Computed values

| Crystal | Case | Method | Remark | Result |
|---|---|---|---|---|
| gas-phase reaction Cu(hfac)(CO) → Cu(hfac) + CO | hfac: hexafluoroacetylacetonato | CCSD(T)//PBE0-D3(BJ) | - | bond dissociation enthalpy (BDE) at 298 K 153.0 kJ mol⁻¹ |
| decomposition of surface-bound SiF$_{3}$N(CH$_{3}$)$_{2}$ to surface-bound N(CH$_{3}$)$_{2}$ and SiF$_{3}$ on silicon-terminated NiSi$_{2}$(111) | - | r2SCAN+rVV10//rev-vdW-DF2 | not checked against measurements | energy change of the surface reaction, each species adsorbed on its own -0.56 eV |
| bare TiN(100) | reaction RuCp2 → C10H9Ru* + H* (by C-H scission, with the H going to the surface's N; RuCp2 = bis(cyclopentadienyl)ruthenium) at a full inhibitor layer of acetic acid (bound by AcOH → C2H3O2* + ½ H2; 5.6 per nm²), less one molecule per cell,, 1.78 nm² cell | r2SCAN+rVV10 | - | transition-state Bader charge of the reacting Ti atom 1.92 e; transition-state Bader charge of the reacting N atom -1.71 e; transition-state Bader charge of the reacting C atom -0.47 e; transition-state Bader charge of the reacting H atom 0.37 e |
| the gas-phase reaction SiMe(OH)3 → SiMe(OH)2 + OH | - | a collision-limit estimate on ωB97M-V//PBE0-D3(BJ) | not checked against measurements | maximum possible log10 k∞ at 200 °C, k∞ in s⁻¹ -44.6; maximum possible log10 k∞ at 300 °C, k∞ in s⁻¹ -33.6; maximum possible log10 k∞ at 400 °C, k∞ in s⁻¹ -25.9 |
| fluorine transfer to the surface (MoF$_{6}$* → MoF$_{5}$* + F*) on tetragonal MoSi$_{2}$(112) with Si termination and an initial F adatom density of 9.7 nm⁻² | A = 1.24 nm² | rev-vdW-DF2 | the barrier may be too high, as the path starts above the reactants' lowest state; the surface itself rearranges; the layer rearranges into a higher form than its reference, and a lower one may exist; may include a further rebuilding of the surface | d(Mo–F) at the transition state for the bond being cleaved 2.74 Å; abs(ν$_{imag}$) at the TS, rigid slab 31 cm⁻¹; net atomic Bader charges summed over the adsorbate in the transition state -1.40 e; ZPE correction to E$_{a}$,fwd -0.02 eV |
| interstitial O in amorphous In-Ga-Zn oxide (In:Ga:Zn = 1:4:1) | at a site where it rests at charge 0 as a peroxide ion, with O bonded to Ga at 1.92 Å, Ga at 1.95 Å, and O bonded to Zn at 2.07 Å, In at 2.25 Å, Fermi level at the conduction band minimum, against ½O2 | r2SCAN | a learned potential made the glass; not checked against measurements, and a related check on crystals missed; a single hole may be bound too weakly; one site in one model | E$_{f}$ (q = -1) -0.68 eV |
| Si(111) with one H on each top Si atom | etch step (*Si)3SiH + H2O(g) + H2O(g) → (*Si)2SiH(OH) + *SiH + H2O(g) (H2O breaking the Si-Si back bond, with a second H2O as the proton's relay), cell area 1.15 nm² | transition-state theory on HSE06-D3(BJ)//r2SCAN+rVV10 | r2SCAN+rVV10 missed its lab check on barriers | log10 of the unimolecular rate constant in s⁻¹ at 25 °C, adsorbed state to transition state -28.2; log10 of the unimolecular rate constant in s⁻¹ at 250 °C, adsorbed state to transition state -12.0; log10 of the unimolecular rate constant in s⁻¹ at 600 °C, adsorbed state to transition state -3.5 |
| amorphous indium gallium zinc oxide with an atomic ratio of In:Ga:Zn = 2:1:1 | O atom (of those within 4 Å) whose 1s level changes most at an O vacancy (charge 0) | r2SCAN with half a core hole | such values missed their lab check; a learned potential made the glass; some sites may ionize in a larger cell; some sites include a lasting rearrangement of the glass | normalized first moment of the O K-edge absorption spectrum over 528–548 eV (1 eV broadening, calibrated to the measured ZnO peak, 16-site average) 538.60 eV; lowest O K-edge XAS centroid among 16 sites (528–548 eV window, 1 eV broadening, aligned to the experimental peak of ZnO) 537.92 eV; O K-edge absorption centroid (528–548 eV, 1 eV broadening, calibrated to the measured ZnO peak, maximum over 16 sites) 539.29 eV; O K-edge centroid scatter (1σ, 16 sites) 0.35 eV; centroid of the O K-edge X-ray absorption spectrum from 528 to 548 eV, broadened by 1 eV, aligned to the experimental peak of ZnO and averaged over the 3 O sites coordinated by 2 In and 1 Ga 538.91 eV; centroid of the O K-edge X-ray absorption spectrum from 528 to 548 eV, broadened by 1 eV, aligned to the experimental peak of ZnO and averaged over the 4 O sites coordinated by 2 In and 1 Zn 538.46 eV |
| germanium | interstitial Ta atom | r2SCAN | - | d$_{min}$(Ta–Ge), q = +1 2.48 Å; d$_{min}$(Ta–Ge), q = 0 2.48 Å |
| isolated F⁰–Mg⁰ atom pair | energies in the center-of-mass system, classical scattering by the repulsive branch of the lowest state identified | scalar-relativistic MP2 | not checked against measurements | transport cross-section σ$_{tr}$ at E = 100 eV 2.11 Å²; transport cross-section σ$_{tr}$ at E = 300 eV 1.02 Å²; transport cross-section σ$_{tr}$ at E = 1000 eV 0.431 Å²; transport cross-section σ$_{tr}$ at E = 3000 eV 0.169 Å² |
| gaseous CoCl2(C2H4) | name: dichloro(ethylene)cobalt | ωB97X-D3(BJ) | - | Co Hirshfeld charge 0.38 e; Hirshfeld charge per Cl atom -0.29 e; ethylene ligand charge (Hirshfeld) 0.20 e; unpaired spin population on cobalt from Hirshfeld analysis 2.66; Hirshfeld spin population on each Cl atom 0.13; Hirshfeld spin population on the ethylene ligand 0.07 |
| gaseous RuCpH⁻ | doublet, anion of: (cyclopentadienyl)hydridoruthenium | ωB97X-D3(BJ) | a ground state's spin is unsure | zero-point vibrational energy 2.431 eV |